First-principles data

With ωB97X-D3(BJ), we obtain for gaseous PdCl2(cod) (name: dichloro(1,5-cyclooctadiene)palladium) a vibrational zero-point energy of 5.127 eV.
Calculations on gaseous CrO2(OiPr)2⁻ (doublet, anion of: diisopropoxodioxochromium) with ωB97X-D3(BJ) yield a vibrational zero-point energy of 5.535 eV.
With ωB97X-D3(BJ), we obtain for gaseous Sn(MeCp)2⁻ (doublet, rearranged, anion of: bis(methylcyclopentadienyl)tin) a vibrational zero-point energy of 5.985 eV.
Calculations on gaseous GaH2(hmds)⁺ (doublet, cation of: (bis(trimethylsilyl)amido)dihydridogallium) with ωB97X-D3(BJ) yield a vibrational zero-point energy of 6.621 eV.
With ωB97X-D3(BJ), we obtain for gaseous MnCp(CO)2(NCMe) (name: (acetonitrile)dicarbonyl(cyclopentadienyl)manganese) a vibrational zero-point energy of 4.119 eV.
With ωB97X-D3(BJ), we obtain for gaseous NbCl4(OiPr) (name: tetrachloro(isopropoxo)niobium) a vibrational zero-point energy of 2.853 eV.
Calculations on gaseous Mg(OH)(dmap)⁻ (doublet, anion of: (1-dimethylamino-2-propoxo)(hydroxo)magnesium) with ωB97X-D3(BJ) (remark: the ion is at best metastable) yield a vibrational zero-point energy of 5.033 eV.
Calculations on gaseous La(NCO)3 (name: tris(isocyanato)lanthanum) with ωB97X-D3(BJ) yield a vibrational zero-point energy of 1.043 eV.
Calculations on gaseous MoCl5(OSiMe3) (name: pentachloro(trimethylsiloxo)molybdenum) with ωB97X-D3(BJ) yield a vibrational zero-point energy of 3.354 eV.
With ωB97X-D3(BJ), we obtain for gaseous SiCpF2⁻ (singlet, anion of: (cyclopentadienyl)difluorosilicon) a vibrational zero-point energy of 2.391 eV.
Calculations on gaseous Ru(vtms)(CO)3⁺ (doublet, cation of: tricarbonyl(vinyltrimethylsilane)ruthenium) with ωB97X-D3(BJ) yield a vibrational zero-point energy of 4.950 eV.
With ωB97X-D3(BJ), we obtain for gaseous CrO2(NEtMe)2 (name: bis(ethylmethylamido)dioxochromium) a vibrational zero-point energy of 6.277 eV.
With ωB97X-D3(BJ), we obtain for gaseous Ti(OMe)4(AsH3)⁻ (doublet, in loosely held pieces, anion of: (arsine)tetramethoxotitanium) a vibrational zero-point energy of 5.114 eV.
With ωB97X-D3(BJ), we obtain for gaseous Co(CO)2(NO)(NMe3)⁺ (doublet, cation of: dicarbonyl(nitrosyl)(trimethylamine)cobalt) a vibrational zero-point energy of 3.976 eV.
With ωB97X-D3(BJ), we obtain for gaseous Hf(SiCl3)(NMe2)3⁺ (doublet, rearranged, cation of: tris(dimethylamido)(trichlorosilyl)hafnium) a vibrational zero-point energy of 6.840 eV.